DFT results

reaction of 1,3-cyclohexadiene (chd*) to cyclo[CH2CHCHCHCHCH]* + H* on PF3-covered Rh(111) with 3.0 PF3 per nm², 1.01 nm² cell, chd: 1,3-cyclohexadiene / r2SCAN+rVV10//rev-vdW-DF2 (remark: the same calculation in rev-vdW-DF2 missed its lab check on clean surfaces' barriers; the saddle is mainly another motion than the bond's breaking; the slab's lower magnetic state isn't used; the clean surface's value is doubtful) / transition-state energy relative to that on the clean surface, both referenced to the gas phase: 0.16 eV
reaction Mo((CH3)3CN)2(N(CH3)2)2* → Mo((CH3)3CN)2(CH3NCH2)(N(CH3)2)* + H* on Mo(110) precovered with 5.7 CH3 per nm², slab area 1.75 × 10⁻¹⁴ cm² per cell / r2SCAN+rVV10//rev-vdW-DF2 (remark: the same calculation in rev-vdW-DF2 missed its lab check on clean surfaces' barriers; getting through the layer probably has a higher barrier; it binds differently on the clean surface) / transition-state energy relative to that on the clean surface, both referenced to the gas phase: 4.45 eV